Simulation summary

Formula & Symmetry & System & Theory & Remark & Result \\
\hline
Mg2TaN3 & C2/m & - & DFT (r2SCAN) & - & dominant Raman mode frequency 721 cm⁻¹; area percentage of the strongest Raman peak 47; Raman scattering efficiency of the most intense mode 1300 ×10⁻⁹ per cm per sr; total Raman efficiency S_tot 2700 ×10⁻⁹ per cm per sr; average electronic contribution to the dielectric constant 7.30 \\
lead zirconate & Pnma, no. 62 & conduction-band electrons & r2SCAN + SOC & - & Seebeck coefficient at 900 K and a carrier concentration of 1e+18 cm⁻³ -595 μV K⁻¹; Seebeck coefficient at 900 K and a carrier concentration of 1e+19 cm⁻³ -399 μV K⁻¹; Seebeck coefficient at 900 K and a carrier concentration of 1e+20 cm⁻³ -225 μV K⁻¹; Seebeck coefficient at 900 K and a carrier concentration of 1e+21 cm⁻³ -110 μV K⁻¹ \\
TlSmTe₂ & R3̄m, no. 166 & - & r2SCAN+rVV10 & - & mean vibrational wavenumber of the Tl sublattice 43 cm⁻¹; mean vibrational wavenumber of the Sm sublattice 96 cm⁻¹; mean vibrational wavenumber of the Te sublattice 93 cm⁻¹ \\
bismuth scandate & C2/m, no. 12 & - & DFT (r2SCAN) & - & energy above the convex hull 38 meV/atom; cohesive energy Ec 5.50 eV/atom; density ρ 7.01 g/cm^3; formation energy per atom including spin-orbit coupling -2.443 eV/atom \\
La3As2Te & P-3m1 & - & PBEsol + SOC & - & Drude plasma energy 3.1 eV; rms Fermi velocity 0.62 ×10⁶ m/s; logarithmic average phonon frequency ω_log 15 meV; λ-weighted rms phonon frequency √⟨ω²⟩ 16 meV; product λ⟨ω²⟩ of electron-phonon coupling strength and mean-square phonon energy 42 meV²; phonon energy at which the cumulative electron-phonon coupling λ(ω) reaches half its total 16 meV \\
molybdomenite (lead selenite) & - & conduction-band electrons & r2SCAN + SOC & - & maximum power factor per unit relaxation time (PF/τ) at 300 K 3.9 ×10¹⁰ W/(m K² s); maximum power factor per unit relaxation time (PF/τ) at 600 K 11 ×10¹⁰ W/(m K² s); maximum power factor per unit relaxation time (PF/τ) at 900 K 22 ×10¹⁰ W/(m K² s) \\
AuSiAs & C2, no. 5 & 300 K & DFT (r2SCAN) & - & median speed of heat-carrying phonons along the lowest-κ direction 1.4 km s⁻¹; median phonon lifetime (heat-carrying modes, minimum-κ direction) 150 ps \\
ordered AgGaSe₀.₅S₁.₅ & C2, no. 5 & p-type conduction & r2SCAN + SOC & - & maximum S²σ/τ at 300 K for abs(S) ≥ 100 μV/K 16 ×10¹⁰ W/(m K² s) \\
Mg₃BiSb & P3m1, no. 156 & 300 K & r2SCAN+rVV10 & - & lattice thermal conductivity 1.3 W/(m K); κL (isotopically pure) 1.3 W/(m K); κL at 100 nm grain size 1.0 W/(m K); thermal diffusivity of the lattice 0.86 mm²/s; ρc_v 1.47 MJ/(m³ K); heat-capacity-weighted anharmonic linewidth-to-frequency ratio in percent 7.9 \\
sodium hexathiohypodiphosphate & C2/m, no. 12 & - & DFT (r2SCAN) & - & optical dielectric constant 3.71; lattice contribution to the permittivity ε_latt 2.87; refractive index 1.93; linear birefringence 0.125; reflectance R (hν < Eg) 0.100; electronic polarizability αe 30.9 Å³ per formula unit \\
SrTeO3 & P21/c & holes & r2SCAN + SOC & The holes are so heavy that they may hop rather than move in bands, which the calculation assumes & Seebeck coefficient at 900 K and a carrier concentration of 1e+18 cm⁻³ 820 μV K⁻¹; Seebeck coefficient at 900 K and a carrier concentration of 1e+19 cm⁻³ 622 μV K⁻¹; Seebeck coefficient at 900 K and a carrier concentration of 1e+20 cm⁻³ 423 μV K⁻¹; Seebeck coefficient at 900 K and a carrier concentration of 1e+21 cm⁻³ 221 μV K⁻¹ \\
CdC₁₀N₂H₈Br₂ & Cmmm, no. 65 & - & hybrid DFT (HSE06) & - & optical dielectric constant 3.17; refractive index 1.78; linear birefringence 0.322; reflectance R (hν < Eg) 0.079; electronic polarizability αe 28.2 Å³ per formula unit \\